Computed values

- Sc7Co2Se2 [Imm2], (010) surface, 6.9 Å film: optPBE-vdW (remark: doubtful: it includes the strain energy of another functional's geometry) surface energy σ 1.86 J/m2